Simulation summary

We ran r2SCAN+rVV10 on ScHBrCl [P63mc] and found that its center-to-center distance between adjacent layers in the bulk is 6.68 Å and its closest interlayer contact distance is 3.75 Å.
When a N substitutional on S in Al2 Ga3 P3 S3 [Pmm2] (Wyckoff site 2h, x = 0.5, y = 0.34, z = 0.73) is calculated with r2SCAN with HSE06 band edges (remark: further charges may be stable), the transition level ε(0/-1) measured from the VBM is 0.79 eV and the transition level ε(0/-1) measured down from the CBM is 1.88 eV.